Q: What does mBJ give for K2HgSiTe4 (space group I-42m) (uniaxial strain ∥ [001]: +0.75%)?
A: The mean electron effective mass is 0.42 electron masses.

Task: estimate the optB86b-vdW result for PdSi3P4 (space group I-42m).
Answer: computed smallest direct gap 0.644 eV

Q: What does MACE-MPA-0 (machine-learned potential) give for ScRu2 (space group Fd-3m)?
A: The bulk modulus is 201 GPa.

Q: What does rMS-RPBEl give for CuNi5Sb2 (space group I4/mmm)?
A: The density of states within about 0.2 eV of the Fermi level is 0.909 states/eV per atom.

Task: estimate the GGA-PBEsol result for Fe5Sn7 (space group I4mm).
Answer: density of states within about 0.4 eV of the Fermi level 0.760 states/eV per atom, spin polarisation near the Fermi level -45.77 % and largest spin moment on one atom 1.741 μB

Q: What does SevenNet-0 (machine-learned potential) give for KScBi2O6 (space group R3)?
A: The bulk modulus is 87 GPa.

Q: What does r²SCAN+D4 give for C6H8Cl6Cu2N4 (space group P-1) (-1.6% isotropic strain within the (001) plane) (remark: not the ground state)?
A: The largest spin moment on one atom is 0.582 μB.

Q: What does r²SCAN give for MgMoF6 (space group Fm-3m)?
A: The density of states within about 0.2 eV of the Fermi level is 0.866 states/eV per atom, the spin polarisation near the Fermi level is 100 % and the largest spin moment on one atom is 1.757 μB.

Task: estimate the GGA-PBEsol result for Cr3NbHf2N6 (space group P3m1) (at 2.5 GPa).
Answer: density of states within about 0.4 eV of the Fermi level 0.408 states/eV per atom, spin polarisation near the Fermi level 15.48 % and largest spin moment on one atom 2.390 μB

Task: estimate the MACE-MPA-0+D3(BJ) (machine-learned potential) result for WMo3Se8 (space group P-6m2) (-3% biaxial strain in the (0001) plane).
Answer: energy relative to the unstrained cell 26.55 meV/atom and mean in-plane stress, positive in tension -7.335 GPa

Q: What does PBEsol+DMFT give for Cr2AgN (space group Pmmn) (remark: not the ground state)?
A: The largest lasting moment of a d shell in the paramagnet is 3.048 μB and the largest instantaneous moment of a d shell is 3.411 μB.

Q: What does HSE06+D3(BJ) give for Pt5PdS12 (space group C2/m)?
A: The computed band gap is 1.3 eV.